Simulation summary

A C atom (in C10H14IrO4; bonded to O and 2 C; C-O 1.25 Å, C-C 1.42 to 1.52 Å; one of 2 alike) of the adsorbed product of the step O-H* + Ir(acac)3 → O-Ir(acac)2* + Hacac on hydroxylated (0001) surface of α-Al2O3 with a bridging OH density of 15.3 nm⁻² (coverage 0.73 per nm²) was studied in PBEsol ΔSCF on r2SCAN+rVV10 geometries (remark: its lab check passed, but had no case like this; the product may have lower forms), where its EB(C 1s) (adsorbate-free surface E_vac = 0, calibrated to one experimental line) equals 290.06 eV. Within HSE06 ΔSCF on r2SCAN+rVV10 geometries, a C atom (in C7H9MgO3; bonded to 2 H and 2 C) of the adsorbed product of the step O-Mg(EtCp)* + O3 → O-Mg(EtCpO3)* (earlier: Mg(EtCp)2 binds at O-H and loses EtCp as EtCpH) on α-cristobalite SiO2 (101) with silanol number αOH = 4.9 nm⁻² (single silanols) (coverage 0.61 per nm²) (remark: its lab check passed, but had no case like this; the product may have lower forms) is found to have an EB(C 1s) (adsorbate-free surface E_vac = 0, calibrated to one experimental line) of 289.80 eV. A C atom (in C4H10N; bonded to 3 H and C; one of 2 alike) of reacted SiH2(NEt2)2 (split into C4H12NSi (on Si) and C4H10N (on Si)) on bare Si(100), with buckled dimers (p(2×2)) (coverage 0.42 per nm²) was studied in r2SCAN ΔSCF on r2SCAN+rVV10 geometries (remark: its lab check passed, but had no case like this; other products may be lower), where its EB(C 1s) (adsorbate-free surface E_vac = 0, calibrated to one experimental line) equals 289.50 eV. Within r2SCAN ΔSCF on r2SCAN+rVV10 geometries, a C atom (in C6H18N3Zr; bonded to 3 H and N; one of 6 alike) of the adsorbed product of the step O-H* + Zr(NMe2)4 → O-Zr(NMe2)3* + HNMe2 on hydroxylated (-111) surface of monoclinic HfO2 (2.3 terminal OH/nm², 2.3 bridging OH/nm², 2.3 H2O/nm²) (coverage 0.76 per nm²) (remark: its lab check passed, but had no case like this; the product may have lower forms) is found to have an EB(C 1s) (adsorbate-free surface E_vac = 0, calibrated to one experimental line) of 290.45 eV. A C atom (in C6O5W; bonded to O and W; one of 4 alike) of reacted W(CO)6 (split into C6O5W (on Al and N) and O (on Al)) on pristine AlN (10-10) facet (coverage 1.08 per nm²) was studied in r2SCAN ΔSCF on r2SCAN+rVV10 geometries (remark: its lab check passed, but had no case like this; other products may be lower; less sure, as electrons probably drifted into a level that the hole pulls down), where its EB(C 1s) (adsorbate-free surface E_vac = 0, calibrated to one experimental line) equals 291.77 eV. A C atom (in a molecule with no bond to the surface; bonded to 2 H and 2 C; 1.5 Å above the adsorbate-free surface's top heavy atom) of intact adsorbed Ru(EtCp)2 on amorphous Si3N4 with 4.3 NH2 and 4.3 NH per nm² (coverage 0.86 per nm²) was studied in HSE06 ΔSCF on r2SCAN+rVV10 geometries (remark: its lab check passed, but had no case like this; one small patch, and a learned potential made the glass; the surface is metastable, as it has a lower form), where its EB(C 1s) (adsorbate-free surface E_vac = 0, calibrated to one experimental line) equals 289.02 eV. Within PBEsol ΔSCF on r2SCAN+rVV10 geometries, a C atom (in a molecule with no bond to the surface; bonded to H and 2 C; one of 4 alike) of intact adsorbed benzotriazole on Ru(0001) with 1 ML of H in fcc sites (coverage 0.99 per nm²) (remark: its lab check passed, but had no case like this; a charge-transfer final state, so the main line may lie higher) is found to have a C 1s binding energy (referenced to the Fermi level, calibrated to one measured line) of 284.23 eV. Within HSE06 ΔSCF on r2SCAN+rVV10 geometries, a C atom (in C2H5Zn; bonded to 3 H and C) of the adsorbed product of the step O-H* + ZnEt2 → O-ZnEt* + C2H6 on ZnO(10-10) (wurtzite), hydroxylated, with 3.0 terminal OH/nm², 3.0 bridging OH/nm² and 3.0 H2O/nm² (coverage 0.75 per nm²) (remark: its lab check passed, but had no case like this; the product may have lower forms) is found to have an EB(C 1s) (adsorbate-free surface E_vac = 0, calibrated to one experimental line) of 289.47 eV. Within PBEsol ΔSCF on r2SCAN+rVV10 geometries, a C atom (bonded to 3 H and N; one of 2 alike) of intact adsorbed SiH3(NMe2) on bare Al(111) slab (coverage 0.91 per nm²) (remark: its lab check passed, but had no case like this; the hole is probably overscreened in this small cell) is found to have a C 1s binding energy (referenced to the Fermi level, calibrated to one measured line) of 286.40 eV. A C atom (bonded to 2 H, C and Al; C-C 1.53 Å, C-Al 2.01 Å) of intact adsorbed AlEt3 on hydroxylated m-ZrO2(-111) at a bridging OH coverage of 4.5 nm⁻² (coverage 0.75 per nm²) was studied in PBEsol ΔSCF on r2SCAN+rVV10 geometries (remark: its lab check passed, but had no case like this; a bond of the surface opens), where its EB(C 1s) (adsorbate-free surface E_vac = 0, calibrated to one experimental line) equals 287.82 eV. A C atom (bonded to 3 H and C; C-C 1.52 Å) of intact adsorbed Hf(OEt)4 on bare Mo(110) (coverage 0.65 per nm²) was studied in PBEsol ΔSCF on r2SCAN+rVV10 geometries (remark: its lab check passed, but had no case like this; a charge-transfer final state, so the main line may lie higher), where its C 1s binding energy (referenced to the Fermi level, calibrated to one measured line) equals 284.83 eV. Within r2SCAN ΔSCF on r2SCAN+rVV10 geometries, a C atom (in CH3; bonded to 3 H, and to 3 Cu of the surface) of the adsorbed product of the step Pt(MeCp)Me3 → Pt(MeCp)Me2* + Me* on bare Cu(111) slab (coverage 1.14 per nm²) (remark: its lab check passed, but had no case like this; the product may have lower forms) is found to have a C 1s binding energy (referenced to the Fermi level, calibrated to one measured line) of 283.78 eV.